monoclinic HfO2 (P21/c, monoclinic), carbon interstitial, charge -1, spin 1/2, about C1 symmetry, nucleus: Hf with 7 O at 2.04 to 2.28 Å and 1 C at 2.51 Å, 2.51 Å from the atom with the most spin by HSE06 hybrid DFT (remark: this charge is never the stable one; the isotropic part lacks core polarization) → isotropic component of the ¹⁷⁷Hf hyperfine tensor -14.2 MHz, axial part (A∥ − A_iso)/2 of the ¹⁷⁷Hf hyperfine tensor 2.81 MHz
hafnon (HfSiO4), substitutional nitrogen on the oxygen site, charge +2, spin 1/2, about C1 symmetry, nucleus: Hf with 8 O at 2.03 to 2.49 Å, 3.4 Å from the atom with the most spin by DD-PBE0 on HSE06 geometries (remark: a lower, rearranged state exists; the isotropic part lacks core polarization) → isotropic component of the ¹⁷⁷Hf hyperfine tensor 5.34 MHz, axial part (A∥ − A_iso)/2 of the ¹⁷⁷Hf hyperfine tensor 1.01 MHz
monoclinic HfZrO4 (Pc, monoclinic), oxygen interstitial, polar orthorhombic phase, Hf and Zr in alternate (001) planes, charge -1, spin 1/2, about C1 symmetry, nucleus: Hf with 8 O at 2.05 to 2.33 Å, 4.32 Å from the atom with the most spin by HSE06 hybrid DFT (remark: this charge is never the stable one; the isotropic part lacks core polarization) → isotropic component of the ¹⁷⁷Hf hyperfine tensor 9.09 MHz, axial part (A∥ − A_iso)/2 of the ¹⁷⁷Hf hyperfine tensor 3.81 MHz